Calculated properties

MoFe (Cmme), +2% uniaxial strain along [100], other dimensions held / DFT (LDA) / net magnetic moment μ 1.05 μB/atom
W₃Mo₂Si₁₀ (C2/m, No. 12) / PET-OMat-S (machine-learned potential) / ΔEf -0.39 eV per atom
NiCuSn (P3m1, No. 156) / DFT-PBEsol / theoretical density 8.214 g/cm3 / mean nearest-neighbor separation 2.508 angstrom / cell length a 3.661 angstrom / c lattice constant 8.393 angstrom / average of the 12 shortest interatomic distances from the Sn site 2.986 angstrom
4H-ZnS, biaxially strained by +0.8% in the (0001) plane / WC / calculated minimum direct energy gap 1.809 eV [measured: unstrained ZnS (4H, P63mc): band gap = 3.85 eV]
CoAl₄ (I4/m, No. 87), +1.6% uniaxial deformation along [001] / DFT (LDA) / average DOS within approximately ±0.2 eV of the Fermi level 0.475 states/eV per atom
alpha-quartz SiO₂ / rSCAN / relative energy E_rel (reference: Ima2 structure) -13.74 meV per atom
KCoO₂ (Cmme, No. 67), +3% (001) biaxial strain, out-of-plane dimension fixed / DFT (LDA) / calculated band gap 0.36 eV
CoRuCu (I4mm, No. 107) / LAK / net magnetic moment μ 0.92 μB/atom
α-GeTe (R3m), -1.5% biaxial strain in the (0001) plane / DFT-PBEsol / lowest zone-centre optic mode frequency (negative when imaginary) 91.60 cm⁻¹
Cu₂AuAl (Fm3̄m, No. 225), pressure: 2.5 GPa / DFT-PBEsol / cell volume per atom 13.4 Å³ per atom
GeBi₂Te₄, 2D sheet / HSE06@PBE / E_vac − E_VBM 5.31 eV
MgZn3S2Te2 (P3m1) / DFT-PBE / calculated minimum direct energy gap 0.497 eV
Pb₆SeS₅ (C2/m, No. 12), +1.5% (010) biaxial strain, out-of-plane dimension fixed / GLLB-SC (remark: doubtful) / orientationally averaged effective hole mass (harmonic average) 0.198 m_e
In2GaAl3N6 (Cm) / HSE06@PBE / calculated minimum direct energy gap 2.650 eV
MgZnO₂ (R3m, No. 160), biaxially strained by +2.4% in the (0001) plane / DFT-PBEsol / cell volume per atom 12.2 Å³ per atom
FeCo₂Ni₄Au (Pmm2, No. 25), biaxially strained by -1% in the (100) plane / DFT-PBEsol / average DOS within approximately ±0.2 eV of the Fermi level 1.016 states/eV per atom / spin polarization ratio near the Fermi energy -68.21 % / maximum spin magnetic moment on a single atom 2.645 μ_B / E_strained − E_unstrained 1.921 meV per atom / average in-plane stress (tensile positive) -2.751 GPa
RuNiAl₂ (P2₁, No. 4) / DFT-PBE / average of the 13 shortest interatomic distances from the Al site 2.726 angstrom
Zn2Si (Fd-3m) / DFT-PBE / average DOS within approximately ±0.2 eV of the Fermi level 0.378 states/eV per atom
InAu₇O₄ (C2/m, No. 12), +3% (100) biaxial strain, out-of-plane dimension fixed / HSE06@PBE / calculated minimum direct energy gap 1.470 eV
AgCu₂Al (Imm2, No. 44), -1.6% uniaxial deformation along [001] / EAM (force field) / E_strained − E_unstrained 0.465 meV per atom / axial stress under uniaxial loading (tensile positive) -0.611 GPa
HfFe₅Sn₂Ge₂ (Cm, No. 8) / DFT-PBE / shortest Ge–neighbor distance in the first coordination shell 2.512 angstrom / maximum first-shell Ge–neighbour separation r_max 3.078 angstrom
Ga₅P₄Sb (I4̄, No. 82) / MACE-MPA-0 (machine-learned potential) / cell volume per atom 22.4 Å³ per atom
Ba₂BiNbO₆ (I4/m, No. 87) / DFT-r2SCAN / cell volume per atom 15.8 Å³ per atom
GeSi₃O₈ (C2, No. 5), biaxially strained by +2% in the (001) plane / MACE-MPA-0+D3(BJ) (machine-learned potential) / cell volume per atom 14.8 Å³ per atom